- P6_3mc AlN, single-domain (0001) epitaxial film, 0% in-plane biaxial strain: LDA (remark: not checked against measurements) piezoelectric constant e33 1.65 C/m2, piezoelectric constant e31 -0.67 C/m2, piezoelectric constant e15 -0.36 C/m2, effective thin-film piezoelectric coefficient e31,f -1.17 C/m2
- bismuth-doped ZrO₂ in the polar Pca2_1 phase, Bi on 18.8% of cation sites with compensating V_O on 4.69% of O sites, no applied stress, random alloy modelled by one Zr₂₆Bi₆O₆₁ SQS, single-domain, axis convention: 1 the longest axis, 3 parallel to P on the fluorite-referenced branch: PBEsol (remark: not checked against measurements; a more distorted form of the stress-free polar phase is lower) piezoelectric constant e33 -1.06 C/m2, piezoelectric constant e31 -1.72 C/m2, piezoelectric constant e32 -2.48 C/m2, piezoelectric constant e15 -0.32 C/m2, piezoelectric constant e24 0.45 C/m2
- polar orthorhombic (Pca21) Hf0.5Zr0.5O2 with Y on 12.5% of the cation sites and compensating vacancies on 3.12% of the O sites, (111) film at -2% biaxial strain, one quasi-random Hf14Zr14Y4O62 cell, single domain, axis 1 the long one and 3 along the polarization as counted from fluorite: PBEsol (remark: not checked against measurements) piezoelectric constant e33 -1.00 C/m2, piezoelectric constant e31 -0.13 C/m2, piezoelectric constant e32 -1.05 C/m2, piezoelectric constant e15 0.16 C/m2, piezoelectric constant e24 0.76 C/m2
- wurtzite ZnO with Al on 8.33% of the cation sites and compensating vacancies on 4.17% of the cation sites, stress-free, one quasi-random Zn42Al4O48 cell, single domain: r2SCAN+rVV10 (remark: not checked against measurements) piezoelectric constant e33 1.33 C/m2, piezoelectric constant e31 -0.63 C/m2, piezoelectric constant e15 -0.50 C/m2, effective thin-film piezoelectric coefficient e31,f -1.31 C/m2
- polar orthorhombic Hf₀.₅Zr₀.₅O₂ (space group Pca2_1) with 3.12% of the cations replaced by La and 1.56% of the anions replaced by F, no applied stress, random alloy modelled by one Zr₁₆Hf₁₅LaO₆₃F SQS, single-domain, axis convention: 1 the longest axis, 3 parallel to P on the fluorite-referenced branch: r2SCAN+rVV10 (remark: not checked against measurements) piezoelectric constant e33 -1.60 C/m2, piezoelectric constant e31 -1.68 C/m2, piezoelectric constant e32 -1.64 C/m2, piezoelectric constant e15 -0.26 C/m2, piezoelectric constant e24 0.70 C/m2
- wurtzite Al0.75Sc0.25N with compensating vacancies on 2.08% of the cation sites and compensating vacancies on 2.08% of the N sites, stress-free, one quasi-random Al35Sc12N47 cell, single domain: PBEsol piezoelectric constant e33 2.62 C/m2, piezoelectric constant e31 -0.65 C/m2, piezoelectric constant e15 -0.23 C/m2, effective thin-film piezoelectric coefficient e31,f -2.29 C/m2
- (Li, Ga)-codoped w-ZnO with Li on 25% and Ga on 25% of cation sites, fully relaxed, single Zn₂₄Li₁₂Ga₁₂O₄₈ SQS, single domain: r²SCAN (remark: not checked against measurements) piezoelectric constant e33 1.23 C/m2, piezoelectric constant e31 -0.51 C/m2, piezoelectric constant e15 -0.48 C/m2, effective thin-film piezoelectric coefficient e31,f -1.04 C/m2
- wurtzite AlN with Sc on 16.7% of the cation sites, with the dopants confined to every second basal plane, stress-free, Al40Sc8N48 cell, single domain: r²SCAN piezoelectric constant e33 1.76 C/m2, piezoelectric constant e31 -0.61 C/m2, piezoelectric constant e15 -0.29 C/m2, effective thin-film piezoelectric coefficient e31,f -1.32 C/m2
- Al₀.₆₇Sc₀.₃₃N (wurtzite), B content 8.33% of cation sites, (0001) film, εxx = εyy = +3%, single SQS cell (Al₂₈Sc₁₆B₄N₄₈), single ferroelectric domain: r²SCAN (remark: not checked against measurements; functionals disagree widely) piezoelectric constant e33 3.22 C/m2
- polar orthorhombic (Pca21) Hf₀.₅Zr₀.₅O₂ with Al on 12.5% of the cation sites and Ta on 12.5% of the cation sites, no applied stress, random alloy modelled by one Hf₁₂Zr₁₂Al₄Ta₄O₆₄ SQS, single-domain, axis convention: 1 the longest axis, 3 parallel to P on the fluorite-referenced branch: r2SCAN+rVV10 (remark: not checked against measurements; functionals disagree widely) piezoelectric constant e33 -2.08 C/m2
- strontium-doped Hf₀.₅Zr₀.₅O₂ in the polar Pca2_1 phase, Sr on 6.25% of cation sites with compensating V_O on 3.12% of O sites, Hf₁₅Zr₁₅Sr₂O₆₂ SQS (one configuration), (111) film, in-plane strain 0% biaxial, single domain, long axis labelled 1, polarization axis labelled 3 with its sense taken from the fluorite parent: LDA (remark: not checked against measurements) piezoelectric constant e33 -1.58 C/m2, piezoelectric constant e31 -0.80 C/m2, piezoelectric constant e32 -1.72 C/m2, piezoelectric constant e15 -0.14 C/m2, piezoelectric constant e24 0.60 C/m2
- polar orthorhombic (Pca21) Hf₀.₅Zr₀.₅O₂ with Gd on 3.12% of the cation sites and Ta on 3.12% of the cation sites, no applied stress, random alloy modelled by one Hf₁₅Zr₁₅GdTaO₆₄ SQS, single-domain, axis convention: 1 the longest axis, 3 parallel to P on the fluorite-referenced branch: PBEsol (remark: not checked against measurements) piezoelectric constant e33 -1.49 C/m2, piezoelectric constant e31 -1.67 C/m2, piezoelectric constant e32 -1.60 C/m2, piezoelectric constant e15 -0.25 C/m2, piezoelectric constant e24 0.74 C/m2
- Al₀.₆₇Sc₀.₃₃N (wurtzite), Gd content 12.5% of cation sites, fully relaxed, single Al₂₆Sc₁₆Gd₆N₄₈ SQS, single domain: r2SCAN+rVV10 (remark: not checked against measurements) piezoelectric constant e33 2.62 C/m2, piezoelectric constant e31 -0.77 C/m2, piezoelectric constant e15 -0.27 C/m2, effective thin-film piezoelectric coefficient e31,f -2.52 C/m2
- (Ca, Si)-codoped w-GaN with Ca on 8.33% and Si on 8.33% of cation sites, (0001) film, εxx = εyy = -2%, single SQS cell (Ga₄₀Ca₄Si₄N₄₈), single ferroelectric domain: r²SCAN (remark: not checked against measurements) piezoelectric constant e33 0.41 C/m2, piezoelectric constant e31 -0.53 C/m2, piezoelectric constant e15 -0.45 C/m2, effective thin-film piezoelectric coefficient e31,f -0.65 C/m2
- strontium-doped HfO₂ in the polar Pca2_1 phase, Sr on 6.25% of cation sites with compensating V_O on 3.12% of O sites, Hf₃₀Sr₂O₆₂ SQS (one configuration), (001) film, in-plane strain -2% biaxial, single domain, long axis labelled 1, polarization axis labelled 3 with its sense taken from the fluorite parent: LDA (remark: not checked against measurements) piezoelectric constant e33 -1.12 C/m2, piezoelectric constant e31 -0.60 C/m2, piezoelectric constant e32 -1.71 C/m2, piezoelectric constant e15 0.02 C/m2, piezoelectric constant e24 0.61 C/m2
- gallium-doped Hf₀.₅Zr₀.₅O₂ in the polar Pca2_1 phase, Ga on 6.25% of cation sites with compensating V_O on 1.56% of O sites, Hf₁₅Zr₁₅Ga₂O₆₃ SQS (one configuration), (001) film, in-plane strain -1% biaxial, single domain, long axis labelled 1, polarization axis labelled 3 with its sense taken from the fluorite parent: r²SCAN (remark: not checked against measurements) piezoelectric constant e33 -0.77 C/m2, piezoelectric constant e31 -1.24 C/m2, piezoelectric constant e32 -1.56 C/m2, piezoelectric constant e15 -0.15 C/m2, piezoelectric constant e24 0.93 C/m2
- AlN (wurtzite), La content 8.33% of cation sites, fully relaxed, single Al₄₄La₄N₄₈ SQS, single domain: r²SCAN (remark: not checked against measurements) piezoelectric constant e33 1.45 C/m2, piezoelectric constant e31 -0.56 C/m2, piezoelectric constant e15 -0.42 C/m2, effective thin-film piezoelectric coefficient e31,f -1.02 C/m2
- Al₀.₆₇Sc₀.₃₃N (wurtzite), La content 12.5% of cation sites, fully relaxed, single Al₂₆Sc₁₆La₆N₄₈ SQS, single domain: PBEsol (remark: not checked against measurements) piezoelectric constant e33 2.35 C/m2, piezoelectric constant e31 -0.74 C/m2, piezoelectric constant e15 -0.41 C/m2, effective thin-film piezoelectric coefficient e31,f -2.19 C/m2
- strontium-doped ZrO₂ in the polar Pca2_1 phase, Sr on 6.25% of cation sites with compensating V_O on 3.12% of O sites, no applied stress, random alloy modelled by one Zr₃₀Sr₂O₆₂ SQS, single-domain, axis convention: 1 the longest axis, 3 parallel to P on the fluorite-referenced branch: r²SCAN (remark: not checked against measurements) piezoelectric constant e33 -1.37 C/m2, piezoelectric constant e31 -1.45 C/m2, piezoelectric constant e32 -2.10 C/m2, piezoelectric constant e15 -0.41 C/m2, piezoelectric constant e24 0.56 C/m2
- ZnO (wurtzite), Ca content 4.17% of cation sites, fully relaxed, single Zn₄₆Ca₂O₄₈ SQS, single domain: LDA (remark: not checked against measurements) piezoelectric constant e33 1.36 C/m2, piezoelectric constant e31 -0.68 C/m2, piezoelectric constant e15 -0.52 C/m2, effective thin-film piezoelectric coefficient e31,f -1.43 C/m2
- bismuth-doped Hf₀.₅Zr₀.₅O₂ in the polar Pca2_1 phase, Bi on 12.5% of cation sites with compensating V_O on 3.12% of O sites, no applied stress, random alloy modelled by one Hf₁₄Zr₁₄Bi₄O₆₂ SQS, single-domain, axis convention: 1 the longest axis, 3 parallel to P on the fluorite-referenced branch: HSE06 (remark: not checked against measurements) piezoelectric constant e33 -1.51 C/m2, piezoelectric constant e31 -2.25 C/m2, piezoelectric constant e32 -1.65 C/m2, piezoelectric constant e15 -0.49 C/m2, piezoelectric constant e24 0.49 C/m2
- scandium-doped Hf₀.₅Zr₀.₅O₂ in the polar Pca2_1 phase, Sc on 6.25% of cation sites with compensating V_O on 1.56% of O sites, Hf₁₅Zr₁₅Sc₂O₆₃ SQS (one configuration), (001) film, in-plane strain +2% biaxial, single domain, long axis labelled 1, polarization axis labelled 3 with its sense taken from the fluorite parent: r²SCAN (remark: not checked against measurements) piezoelectric constant e33 -1.88 C/m2, piezoelectric constant e31 -3.07 C/m2, piezoelectric constant e32 -1.89 C/m2, piezoelectric constant e15 -0.59 C/m2, piezoelectric constant e24 0.44 C/m2
- AlN (wurtzite), In content 4.17% of cation sites, fully relaxed, single Al₄₆In₂N₄₈ SQS, single domain: r2SCAN+rVV10 (remark: not checked against measurements) piezoelectric constant e33 1.47 C/m2, piezoelectric constant e31 -0.60 C/m2, piezoelectric constant e15 -0.33 C/m2, effective thin-film piezoelectric coefficient e31,f -1.01 C/m2
- wurtzite Al0.67Sc0.33N with Ga on 25% of the cation sites, stress-free, one quasi-random Al20Sc16Ga12N48 cell, single domain: LDA (remark: not checked against measurements) piezoelectric constant e33 2.42 C/m2, piezoelectric constant e31 -0.73 C/m2, piezoelectric constant e15 -0.28 C/m2, effective thin-film piezoelectric coefficient e31,f -2.33 C/m2
- (Mg, Zr)-codoped w-Al₀.₇₅Sc₀.₂₅N with Mg on 2.08% and Zr on 2.08% of cation sites, fully relaxed, single Al₃₄Sc₁₂ZrMgN₄₈ SQS, single domain: HSE06 (remark: not checked against measurements) piezoelectric constant e33 2.28 C/m2, piezoelectric constant e31 -0.70 C/m2, piezoelectric constant e15 -0.27 C/m2, effective thin-film piezoelectric coefficient e31,f -1.93 C/m2
- wurtzite AlN with La on 8.33% of the cation sites, (0001) film at +3% biaxial strain, one quasi-random Al44La4N48 cell, single domain: r2SCAN+rVV10 (remark: not checked against measurements) piezoelectric constant e33 2.17 C/m2, piezoelectric constant e31 -0.43 C/m2, piezoelectric constant e15 -0.23 C/m2, effective thin-film piezoelectric coefficient e31,f -1.27 C/m2
- GaN (wurtzite), Lu content 8.33% of cation sites, (0001) film, εxx = εyy = 0%, single SQS cell (Ga₄₄Lu₄N₄₈), single ferroelectric domain: LDA (remark: not checked against measurements) piezoelectric constant e33 1.05 C/m2, piezoelectric constant e31 -0.50 C/m2, piezoelectric constant e15 -0.31 C/m2, effective thin-film piezoelectric coefficient e31,f -0.84 C/m2
- AlN (wurtzite), Sc content 8.33% of cation sites, (0001) film, εxx = εyy = +2%, single SQS cell (Al₄₄Sc₄N₄₈), single ferroelectric domain: r²SCAN (remark: not checked against measurements) piezoelectric constant e33 2.16 C/m2, piezoelectric constant e31 -0.51 C/m2, piezoelectric constant e15 -0.15 C/m2, effective thin-film piezoelectric coefficient e31,f -1.39 C/m2
- (Li, Hf)-codoped w-GaN with Li on 8.33% and Hf on 16.7% of cation sites, fully relaxed, single Ga₃₆Hf₈Li₄N₄₈ SQS, single domain: HSE06 (remark: not checked against measurements) piezoelectric constant e33 1.54 C/m2, piezoelectric constant e31 -0.40 C/m2, piezoelectric constant e15 -0.26 C/m2, effective thin-film piezoelectric coefficient e31,f -1.02 C/m2
- polar orthorhombic (Pca21) ZrO2 with Sc on 12.5% of the cation sites and Ta on 12.5% of the cation sites, stress-free, one quasi-random Zr24Sc4Ta4O64 cell, single domain, axis 1 the long one and 3 along the polarization as counted from fluorite: LDA (remark: not checked against measurements) piezoelectric constant e33 -1.71 C/m2, piezoelectric constant e31 -1.47 C/m2, piezoelectric constant e32 -1.70 C/m2, piezoelectric constant e15 -0.25 C/m2, piezoelectric constant e24 0.75 C/m2
- (Ca, Si)-codoped w-AlN with Ca on 16.7% and Si on 16.7% of cation sites, (0001) film, εxx = εyy = +1%, single SQS cell (Al₃₂Ca₈Si₈N₄₈), single ferroelectric domain: r²SCAN (remark: not checked against measurements) piezoelectric constant e33 1.13 C/m2, piezoelectric constant e31 -0.47 C/m2, piezoelectric constant e15 -0.26 C/m2, effective thin-film piezoelectric coefficient e31,f -0.87 C/m2
- (Mg, Si)-codoped w-Al₀.₇₅Sc₀.₂₅N with Mg on 8.33% and Si on 8.33% of cation sites, fully relaxed, single Al₂₈Sc₁₂Si₄Mg₄N₄₈ SQS, single domain: HSE06 (remark: not checked against measurements) piezoelectric constant e33 2.27 C/m2, piezoelectric constant e31 -0.70 C/m2, piezoelectric constant e15 -0.28 C/m2, effective thin-film piezoelectric coefficient e31,f -1.90 C/m2